Simulation summary

When the band of the Si-O stretch of O bonded to Mg and Si (the lower in wavenumber of 2 such; one mode per cell) at the reacting site before the step Mg-O-H* + HfCl4 → Mg-O-HfCl3* + HCl (earlier: MgCp2 binds at O-H and loses Cp as CpH, then H2O replaces the grafted group's Cp with OH, releasing CpH) on α-cristobalite SiO₂(101) with a single-silanol density of 4.9 nm⁻² (1.6 nm² cell) is calculated with r²SCAN+rVV10 (remark: such values missed their lab check in r2SCAN+rVV10; other bonds also changed, which the equation doesn't show), the ν̃_harm is 1054 cm⁻¹ and the ν̃_harm with H replaced by ²H is 1053 cm⁻¹.